First-principles data

- second TS in the aqueous W-O bond-breaking reaction between HBr and the WO2(OH)-OWO2OH cluster model of WO3, 3 further explicit waters, etchant at 1 mol/L, its parts already together, a path on which the metal first binds the new group; at this point: 2 H transfers: ωB97M-V/SMD//B3LYP-D4 WBI of the W–O bond to the leaving group 0.91, IAO charge on the central W atom 1.93 e, IAO charge q(O) of the leaving atom -0.84 e